{"compound": "clean CoSi2(111) surface with Si–Co–Si trilayer termination", "system": "C atom (bonded to 2 H and 2 C) of intact adsorbed CpH, adsorption density 0.91 nm⁻²", "method": "r2SCAN on r2SCAN+rVV10 geometries", "C Bader charge (ground state) [e]": -0.01, "q_Bader(C) with the core hole (hole charge included) [e]": -1.03, "screening electrons gained by the adsorbate with the core hole (Bader count, which overstates charge transfer)": 0.59}
{"compound": "the gas-phase ion-pair formation e⁻ + Ru(cod)(CO)2 → Ru(CO)2⁻ + cod⁺ + e⁻", "system": "cod: 1,5-cyclooctadiene", "method": "ωB97M-V//ωB97X-D3(BJ)", "remark": "not checked against measurements", "thermochemical threshold at 0 K [eV]": 10.01}